Computed values

[r2SCAN+SOC] Hf2MoPd in P4/mmm, (110) surface, 7.0 Å film (remark: doubtful: it includes the strain energy of another functional's geometry): surface energy = 2.22 J/m²
[PBEsol+DMFT] PdAgF₄ in C2/m: largest lasting moment of a d shell in the paramagnet = 1.573 μB, largest instantaneous moment of a d shell = 1.716 μB
[AK13] GaAl₂In₂BP₆ in Cm: hole mass (harmonic mean over directions) = 0.444 m_e
[MACE-MPA-0 (machine-learned potential)] Sr₂AlBiO₆ in I4/m: lowest optical phonon at the zone centre (negative if imaginary) = -63.95 cm⁻¹
[HSE06] PbHf₂ZrO₇ in P2₁/m (remark: doubtful: it includes the strain energy of another functional's geometry): energy of mixing from PbZr3O7 and PbHf3O7 in the P21/m structure = -0.674 meV/atom
[PBEsol+DMFT] TiNb₂V in F-43m: largest lasting moment of a d shell in the paramagnet = 0.929 μB, largest instantaneous moment of a d shell = 2.118 μB, mass enhancement of the quasiparticles = 1.444
[r2SCAN] PtAsN in P2₁3 (remark: doubtful: it includes the strain energy of another functional's geometry): energy of mixing from PtN2 and PtAs2 in the Pa-3 structure = 121.1 meV/atom
[HSE06] (100)-oriented Rh₅Pt₂ surface in I4/mmm, slab thickness = 5.4 Å (remark: doubtful: it includes the strain energy of another functional's geometry): surface energy = 2.37 J/m²